DFT results

Crystal	Case	Method	Remark	Initial-state Ga 1s binding-energy shift (relative to its element's mean in the defect-free film) [eV]	Initial-state Ga 1s binding-energy shift (relative to the same atom without the defect) [eV]
amorphous In-Ga-O with In:Ga = 2:1	Ga atom (bonded to 4 O; 3.15 Å from the defect) at an O vacancy holding one H (charge -1; as H on metal; the missing O was bonded to 1 In and 2 Ga; nearest metals In at 1.5 Å, Ga at 2.1 Å, Ga at 2.1 Å, In at 3.2 Å and Ga at 3.4 Å)	r2SCAN meta-GGA	not checked against measurements; a learned potential made the glass; the structure isn't a minimum in HSE06; it may ionize in a larger cell; metals trap two of the electrons, and in HSE06 such forms are almost never as stable as charge +1; without the cell's charged background, about 0.2 eV higher per unit of positive charge; with the core hole its sign may differ	0.01	-0.25
amorphous In-Ga-O with In:Ga = 1:2	Ga atom (bonded to 4 O; 2.84 Å from the defect) at interstitial H (charge +1; as a hydroxyl; nearest metals Ga at 2.3 Å, Ga at 2.7 Å, In at 2.7 Å, Ga at 2.8 Å and Ga at 2.9 Å)	r2SCAN meta-GGA	not checked against measurements; a learned potential made the glass; includes a lasting rearrangement of the glass; without the cell's charged background, about 0.2 eV higher per unit of positive charge; with the core hole its sign may differ	0.30	0.10
amorphous Ga-Zn-O with Ga:Zn = 5:1	Ga atom (bonded to 4 O; 3.04 Å from the defect) at an O vacancy with one H 2.2 Å away (charge -1; as H on metal; the missing O was bonded to 2 Ga and 1 Zn; the metals nearest to the vacant site are Ga at 1.6 Å, Ga at 1.7 Å, Zn at 2.4 Å, Ga at 3.0 Å and Ga at 3.1 Å)	r2SCAN meta-GGA	not checked against measurements; a learned potential made the glass; metals trap two of the electrons; without the cell's charged background, about 0.2 eV higher per unit of positive charge; with the core hole its sign may differ	-0.08	-0.15
amorphous oxide with a metal composition of In:Ga:Zn = 1:2:1	Ga atom (bonded to 4 O; 3.68 Å from the defect) at an O vacancy holding one H (charge -1; as H on metal; the missing O was bonded to 1 In, 1 Ga and 1 Zn; nearest metals Zn at 1.7 Å, Ga at 1.9 Å, In at 2.6 Å, Ga at 3.0 Å and Ga at 3.4 Å)	r2SCAN meta-GGA	not checked against measurements; a learned potential made the glass; it may ionize in a larger cell; metals trap two of the electrons, and in HSE06 such forms are almost never as stable as charge +1; without the cell's charged background, about 0.2 eV higher per unit of positive charge; with the core hole its sign may differ	-0.38	-0.23
amorphous In-Ga-O with In:Ga = 1:1	Ga atom (bonded to 5 O; 2.59 Å from the defect) at interstitial H (charge -1; as a hydroxyl; nearest metals Ga at 2.4 Å, Ga at 2.6 Å, Ga at 2.6 Å, In at 2.7 Å and In at 3.4 Å)	r2SCAN meta-GGA	not checked against measurements; a learned potential made the glass; metals trap two of the electrons, and in HSE06 such forms are almost never as stable as charge +1; without the cell's charged background, about 0.2 eV higher per unit of positive charge; with the core hole its sign may differ	0.02	-0.09
amorphous oxide with a metal composition of In:Ga:Zn = 2:2:1	Ga atom (bonded to 4 O; 2.67 Å from the defect) at interstitial H (charge -1; as a hydroxyl; nearest metals In at 2.6 Å, Ga at 2.7 Å, In at 2.8 Å, Ga at 2.8 Å and In at 2.8 Å)	r2SCAN meta-GGA	not checked against measurements; a learned potential made the glass; metals trap two of the electrons, and in HSE06 such forms are almost never as stable as charge +1; includes a lasting rearrangement of the glass; without the cell's charged background, about 0.2 eV higher per unit of positive charge; with the core hole its sign may differ	-0.11	0.11
amorphous In-Ga-Zn oxide (In:Ga:Zn = 1:1:2)	Ga atom (bonded to 4 O; 3.33 Å from the defect) at interstitial H (charge -1; as H on metal; nearest metals Zn at 1.6 Å, Ga at 1.8 Å, Zn at 2.9 Å, Ga at 3.0 Å and Ga at 3.3 Å)	r2SCAN meta-GGA	not checked against measurements; a learned potential made the glass; usually not the lowest form at this charge; includes a lasting rearrangement of the glass; without the cell's charged background, about 0.2 eV higher per unit of positive charge; with the core hole its sign may differ	-0.06	0.12
amorphous Ga-Zn-O with Ga:Zn = 1:2	Ga atom (bonded to 4 O; 3.61 Å from the defect) at interstitial H (charge -1; as H on metal; nearest metals Zn at 1.7 Å, Zn at 1.8 Å, Zn at 1.9 Å, Zn at 2.6 Å and Zn at 3.3 Å)	r2SCAN meta-GGA	not checked against measurements; a learned potential made the glass; usually not the lowest form at this charge; without the cell's charged background, about 0.2 eV higher per unit of positive charge; with the core hole its sign may differ	-0.12	0.07
Ga₂O₃ (amorphous)	Ga atom (bonded to 4 O; 3.67 Å from the defect) at an O vacancy (charge +2; the missing O was bonded to 3 Ga; nearest metals Ga at 2.1 Å, Ga at 2.1 Å, Ga at 2.2 Å, Ga at 3.1 Å and Ga at 3.1 Å)	r2SCAN meta-GGA	not checked against measurements; a learned potential made the glass; without the cell's charged background, about 0.2 eV higher per unit of positive charge; with the core hole its sign may differ	0.22	0.26
amorphous oxide with a metal composition of In:Ga:Zn = 3:1:2	Ga atom (bonded to 5 O; 3.68 Å from the defect) at an O vacancy (charge +2; the missing O was bonded to 1 In, 2 Ga and 1 Zn; nearest metals Zn at 2.2 Å, Ga at 2.3 Å, Ga at 2.4 Å, In at 2.5 Å and Zn at 3.4 Å)	r2SCAN meta-GGA	not checked against measurements; a learned potential made the glass; without the cell's charged background, about 0.2 eV higher per unit of positive charge; with the core hole its sign may differ	-0.10	0.00
amorphous oxide with a metal composition of In:Ga:Zn = 3:2:1	Ga atom (bonded to 4 O; to 5 O without the defect; 2.76 Å from the defect) at an O vacancy holding two H (charge +2; as one H on metal and a hydroxyl; the missing O was bonded to 1 In, 1 Ga and 1 Zn; nearest metals Zn at 1.9 Å, Ga at 1.9 Å, In at 2.3 Å, Ga at 3.3 Å and In at 3.7 Å)	r2SCAN meta-GGA	not checked against measurements; a learned potential made the glass; without the cell's charged background, about 0.2 eV higher per unit of positive charge; with the core hole its sign may differ	0.18	0.11
amorphous Ga-Zn-O with Ga:Zn = 1:5	Ga atom (bonded to 4 O; 3.98 Å from the defect) at interstitial H (charge +1; as a hydroxyl; nearest metals Zn at 2.4 Å, Zn at 2.5 Å, Zn at 2.5 Å, Zn at 2.6 Å and Zn at 2.6 Å)	r2SCAN meta-GGA	not checked against measurements; a learned potential made the glass; without the cell's charged background, about 0.2 eV higher per unit of positive charge; with the core hole its sign may differ	-0.38	0.12
amorphous Ga-Zn-O with Ga:Zn = 2:1	Ga atom (bonded to 4 O; 3.25 Å from the defect) (the higher in shift of 2 such) at an O vacancy holding two H (charge 0; as two H on metals; the missing O was bonded to 2 Ga and 1 Zn; nearest metals Ga at 2.0 Å, Zn at 2.0 Å, Ga at 2.3 Å, Ga at 3.2 Å and Ga at 3.2 Å)	r2SCAN meta-GGA	not checked against measurements; a learned potential made the glass; with the core hole its sign may differ	-0.01	0.10
low-density non-crystalline InGaZnO₄ (mass density 5.53 g/cm³)	Ga atom (bonded to 4 O; to 5 O without the defect; 2.46 Å from the defect) at an O vacancy with one H 4.3 Å away (charge +1; as H on metal; the missing O was bonded to 3 Ga and 1 Zn; the metals nearest to the vacant site are Ga at 2.1 Å, Zn at 2.2 Å, Ga at 2.4 Å, Ga at 2.5 Å and Ga at 3.1 Å)	r2SCAN meta-GGA	not checked against measurements; a learned potential made the glass; the structure isn't a minimum in HSE06; without the cell's charged background, about 0.2 eV higher per unit of positive charge; with the core hole its sign may differ	0.05	-0.04
amorphous In-Ga-Zn oxide (In:Ga:Zn = 1:4:1)	Ga atom (bonded to 4 O; 3.86 Å from the defect) at an O vacancy holding one H (charge -1; as H on metal; the missing O was bonded to 2 Ga and 1 Zn; nearest metals Zn at 1.6 Å, Ga at 1.7 Å, Ga at 1.9 Å, Ga at 3.2 Å and Ga at 3.2 Å)	r2SCAN meta-GGA	not checked against measurements; a learned potential made the glass; metals trap two of the electrons, and in HSE06 such forms are almost never as stable as charge +1; without the cell's charged background, about 0.2 eV higher per unit of positive charge; with the core hole its sign may differ	0.26	-0.09
amorphous oxide with a metal composition of In:Ga:Zn = 2:3:1	Ga atom (bonded to 4 O; 2.54 Å from the defect) at interstitial H (charge +1; as a hydroxyl; nearest metals Ga at 2.5 Å, In at 2.6 Å, Ga at 2.7 Å, In at 2.9 Å and Ga at 2.9 Å)	r2SCAN meta-GGA	not checked against measurements; a learned potential made the glass; without the cell's charged background, about 0.2 eV higher per unit of positive charge; with the core hole its sign may differ	0.13	-0.05